We ran DFT-r2SCAN on vanadium monoarsenide (VAs) in P-6m2 and found that its unscreened plasma energy of free electrons is 1.91 eV, its least unscreened plasma energy over polarisations is 1.64 eV, its lowest plasmon is 21.11 eV, its sunlight absorbed by an opaque piece is 46 %, its daylight through a 10 nm film is 19 % and its width of hyperbolic range is 0.00 eV.
When Cu2PdF6 in C2/c is calculated with r²SCAN shifted to the HSE06 gap, the onset of direct absorption at 1 per μm is 2.97 eV, the computed onset above band gap is 0.03 eV, the onset of direct absorption at 10 per μm is 3.04 eV, the direct absorption at 589 nm is 0.00 per μm and the efficiency of an ideal solar cell 0.5 μm thick by direct absorption is 5.0 %.
We ran r²SCAN+rVV10 on F3 N2 Pd2 in C2/m and found that its electron mass (at 2° from a) is 0.46 m_e, its electron mass (at 2° from the normal to the ab plane) is 6.8 m_e and its electron mass (along b) is 7.3 m_e.
When B1 Rb1 Se3 in P21/c is calculated with r²SCAN+rVV10, the electrons per atom (filled shells, Rb 4p) is 6.0, the band centre from the valence band top (filled shells, Rb 4p) is -11.06 eV, the electrons per atom (filled shells, B 2p) is 2.3, the electrons per atom (filled shells, Se 4p) is 4.3 and the band centre from the valence band top (filled shells, Se 4p) is -2.90 eV.
When rubidium tetrafluoroaluminate (RbAlF4) in Pmmn is calculated with DFT-r2SCAN, the elastic constant (C44) is 24.1 GPa, the elastic constant (C55) is 25.1 GPa and the elastic constant (C66) is 38.0 GPa.
We ran r²SCAN+U on double perovskite Ca2CrReO6 and found that its magnetisation is 0.10 T and its spin polarisation at Fermi level is -100 %.
We ran r²SCAN+U on Bi12 Fe1 O20 in I222 and found that its electron effective mass is 27.00 m_e.
We ran r²SCAN+rVV10 on Bi1 In3 Te4 in Immm and found that its resistivity times mean free path along worst axis is 16.5 ×10⁻¹⁶ Ω m².